First-principles data

r2SCAN+rVV10 gives Ge₃TeSe₂ in No. 156 (600 K) a phonon thermal conductivity along the a axis of 1.3 W/(m·K), a κL along b of 1.3 W/(m·K) and a lattice thermal conductivity along the c axis of 0.70 W/(m·K). r2SCAN+rVV10 gives ottemannite Sn2S3 in Pnma (at 600 K) a κ_lat of 1.1 W/(m·K), a kL (no isotope scattering) of 1.1 W/(m·K), a κ_lat (grain size 100 nm) of 0.96 W/(m·K), a lattice contribution to the thermal diffusivity of 0.63 mm²/s, a volumetric heat capacity at constant volume of 1.71 MJ/(m³ K) and a heat-capacity-weighted anharmonic linewidth-to-frequency ratio in percent of 5.3. r2SCAN+U gives AgMnF₆ in No. 2 (300 K) a phonon thermal conductivity along the a axis of 3.3 W/(m·K), a κL along b of 2.5 W/(m·K) and a lattice thermal conductivity along the c axis of 3.6 W/(m·K). r2SCAN+U predicts that ferrobustamite (Ca₅FeSi₆O₁₈) (300 K) has a κ_lat of 3.3 W/(m·K), a kL (no isotope scattering) of 3.3 W/(m·K), a κ_lat (grain size 100 nm) of 2.6 W/(m·K), a lattice contribution to the thermal diffusivity of 1.5 mm²/s, a volumetric heat capacity at constant volume of 2.20 MJ/(m³ K) and a heat-capacity-weighted anharmonic linewidth-to-frequency ratio in percent of 3.0.